Simulation summary

1. beta-Ga2O3 (space group C2/m), Mg on Ga's site next to a vacancy of Ga, on the Ga site with 4 O neighbours at a mean 1.84 Å and the Ga site with 6 O neighbours at a mean 2.00 Å, net spin 2 μB at charge -2 and 1 μB at charge -3, in a metastable form at charge -2: r2SCAN (remark: the pair isn't bound at some charges; an unsure charge correction; its two charges lie on unlike sites; such values missed their lab check) photoluminescence linewidth at 0 K for recombination of a conduction-band electron with the defect in charge state -2 0.47 eV
2. LaCu$_{2}$Si$_{2}$ (space group I4/mmm, #139), orientation-averaged, single crystal, diffuse surface scattering (p = 0): r2SCAN + a Boltzmann size-effect model (remark: not checked against measurements; its bulk resistivity comes from a calculation that missed its lab check) resistivity of a 5 nm wide square wire at 295 K 42.5 uOhm cm, resistivity of a 10 nm wide square wire at 295 K 27.6 uOhm cm, resistivity of a 20 nm wide square wire at 295 K 20.0 uOhm cm, resistivity of a 50 nm wide square wire at 295 K 15.5 uOhm cm
3. tungsten (W) (space group Pm-3n, #223), substitutional Sc ($\mathrm{Sc_{W}}$), lowest-energy inequivalent site: r2SCAN (remark: not checked against measurements) solution energy of Sc relative to bulk Sc 0.66 eV
4. Ca/Hf co-substituted wurtzite AlN with cation-site fractions of 8.33% Ca and 8.33% Hf, (0001) thin film, 0% epitaxial strain, one Al$_{40}$Ca$_{4}$Hf$_{4}$N$_{48}$ SQS supercell, lowest unconstrained path found for ferroelectric switching of 48 f.u.: r2SCAN+rVV10 transition-state volume per cation 22.64 Å³, c/a ratio in the transition-state geometry 1.591, theoretical band gap E$_{g}$ (at the transition state) 3.12 eV
5. a free-standing (001) film of 6 cation layers cut from polar orthorhombic (Pca21) Hf0.5Zr0.5O2, polar axis c, Hf and Zr in alternate planes, 1×2 cell, with 2 × (OH⁻ added on the positive face and H⁺ added on the negative face), doped with 2 Sm for Hf and 1 O vacancy per 53 Å² cell, dopants in the outermost cation layer at the polarization's positive face: one-shot HSE06 on r2SCAN+rVV10 orbitals and geometries (remark: the same calculation in r2SCAN+rVV10 missed its lab check; includes a lasting rearrangement of the host; the doped film is only metastable with the dopants in the middle; includes a rearrangement of a face with the dopants in the middle) Sm segregation energy relative to the central layer of the film, negative for favorable segregation -0.343 eV per Sm
6. InP (F-43m) at 6.25% Ga occupancy of the In site (1.2×10²¹ Ga atoms per cm³), ordered neutral dopants, r2SCAN+rVV10 lattice parameters of the pristine host, spin-orbit coupling neglected: HSE06 on r2SCAN geometries (remark: not checked against measurements) free carriers per dopant in the host bands 0.00, theoretical intrinsic band gap of the host material 1.393 eV, energy separation of filled and empty bands in the doped crystal at the calculated k-points 1.356 eV
7. a free-standing (100) film of 6 cation layers cut from polar orthorhombic (Pca21) ZrO2, polar axis c, 1×2 cell, bare, doped with 1 Ce for Zr per 51 Å² cell, dopants in the second cation layer: r2SCAN+rVV10 (remark: not checked against measurements) mean bond-vector displacement upon doping in cation plane 1 from the face nearest the dopants 0.08 Å, mean bond-vector displacement upon doping in cation plane 2 from the face nearest the dopants 0.10 Å, mean bond-vector displacement upon doping in cation plane 3 from the face nearest the dopants 0.05 Å, mean bond-vector displacement upon doping in cation plane 4 from the face nearest the dopants 0.02 Å, mean bond-vector displacement upon doping in cation plane 5 from the face nearest the dopants 0.01 Å, mean bond-vector displacement upon doping in cation plane 6 from the face nearest the dopants 0.01 Å
8. non-crystalline Al$_{3}$O$_{3}$N, reaction Al-N + H2 → Al-H + H-N of one molecule with one Al-N bond, one site selected for low TS energy, d(Al–N) = 2.04 Å, attacked Al with 1 O and 3 N neighbors, leaving N with 4 Al, ∠Al–N–Al = 107°, 110°, 112° from the attacked bond: r2SCAN+rVV10 (remark: this method missed its lab check on reaction energies; a learned potential made the glass; the search is unsure in glasses with a metal) reaction free energy (25 °C, 1 bar of each gas) 0.91 eV, reaction free energy (400 °C, 1 bar of each gas) 1.43 eV, reaction free energy (900 °C, 1 bar of each gas) 2.14 eV
9. (0001)-oriented wurtzite-phase ZnO, surface-hydroxylated to 5.6 bridging OH groups/nm², Si atom (in C4H13N2Si; bonded to H and 2 N, and to O of the surface) of the adsorbed product of the step O-H* + SiH(NMe2)3 → O-SiH(NMe2)2* + HNMe2, surface coverage 0.92 nm⁻²: HSE06 ΔSCF on r2SCAN+rVV10 geometries (remark: not checked against measurements; the slab has an unscreened polarization field; the product may have lower forms) Si 2p3/2 core-level shift relative to Si bonded to H and 3 N in gas-phase SiH(NMe2)3 -1.52 eV
10. reaction Ti(CH3CH(CH3)O)4(g) + 1/2 [AlI3]2(g) + 3/2 H2(g) → TiAl(s) + 2 CH3CH(CH3)OH(g) + 2 CH3C(CH3)O(g) + 3 HI(g): optB88-vdW//rev-vdW-DF2 (remark: this method missed its lab check, putting depositions too far uphill) reaction energy without zero-point or thermal corrections 8.70 eV, reaction free energy at 200 °C with each gas at 1 bar 5.31 eV, reaction free energy at 300 °C with each gas at 1 bar 4.66 eV, reaction free energy at 400 °C with each gas at 1 bar 4.03 eV
11. rupture of the Si–N linkage of Si(NH$_{2}$)$_{2}$(OH)–NHSiH$_{3}$ (a molecular model of silicon nitride) on reaction with the F⁻ ion in water, with 1 more explicit water and 1 M etchant, adduct-forming associative path: PBE0-D3(BJ)/SMD//B3LYP-D4 (remark: this method missed its lab check; the change with temperature is unreliable; with so few waters the barrier may be far off; ωB97M-V's Si-N barriers are far below those from measured etch rates) common logarithm of the transition-state theory (TST) rate per bond per second in 1 molar etchant at 80 °C 4.7
12. near-interface Si dangling bond with three Si back-bonds at Al$_{2}$O$_{3}$/Si(001), 0.9 Å into the Si from interface 1, the upper (001) face of Si against Al2O3, total charge -1, reaction: Si-H + H in a bond of the channel → bare Si + H2: r2SCAN + transition-state theory with a kT/h prefactor (remark: one path at one site in one model; the bonds that change differ from those named; the same calculation in HSE06 missed its lab check) log10(k$_{f}$/s⁻¹) with zero-point energy correction at 125 °C -10.6, log10(k$_{f}$/s⁻¹) with zero-point energy correction at 400 °C -0.7
13. a-Ga-Zn-O (cation ratio Ga:Zn = 2:1), O atom (bonded to 2 Ga and 1 Zn at 1.84 to 2.10 Å) (the lower in coupling of 2 such), undefected host, quenched structure no. 6: r2SCAN (remark: such values missed their lab check; a learned potential made the glass) nuclear quadrupole coupling constant C_Q of ¹⁷O 4.02 MHz, EFG asymmetry parameter η 0.58
14. amorphous In-Ga-Zn oxide (In:Ga:Zn = 2:1:3), O atom (bonded to 2 In and 1 Ga; 3.17 Å from the defect) at interstitial H (charge -1; as H on metal; nearest metals In at 1.9 Å, In at 2.0 Å, In at 3.0 Å, Zn at 3.5 Å and Zn at 3.6 Å): HSE06 on r2SCAN geometries (remark: such values missed their lab check; a learned potential made the glass; usually not the lowest form at this charge; includes a lasting rearrangement of the glass) nuclear quadrupole coupling constant C_Q of ¹⁷O 4.83 MHz
15. fluorinated m-ZrO$_{2}$(-111) with 18.0 F/nm², top Zr atom (originally bonded to 6 F; already out on the surface, 6.4 Å from its lattice site) carrying 3 tfac (the surface has 3 F fewer; tfac = trifluoroacetylacetonate), rebuilt surface, 1.33 nm² simulation cell: r2SCAN+rVV10 (remark: crowded by its periodic images; includes a rearrangement of the surface; the surface has many rebuilt forms, and lower ones may exist; the surface is metastable, as it has a lower form) atomic charge of Zr from Bader analysis 2.79 e, total Bader charge on the ligands -1.82 e, outward shift of the Zr atom 0.31 Å, shortest bond length between the Zr atom and the surface 2.13 Å, remaining surface coordination of the Zr atom, ligands excluded 2
16. organosilicate glass (SiCOH) with CH3/Si = 1 (Si$_{22}$C$_{22}$O$_{33}$H$_{66}$ model), reaction Si-O + CH3OH → Si-OCH3 + H-O of one molecule with one Si-O bond, site selected for a low-energy activated complex, Si–O distance 1.64 Å, first shell of 3 O and 1 C for the attacked Si and 2 Si for the leaving O, Si–O–Si = 127°: r2SCAN on r2SCAN+rVV10 geometries (remark: barely checked against measurements; the glass is a bond-switching model; probably about 0.2 eV too low, to judge by coupled cluster on molecules) transition-state energy relative to the gas-phase molecule and pristine glass 1.30 eV, transition-state energy above the molecule's lowest state beside the bond 1.59 eV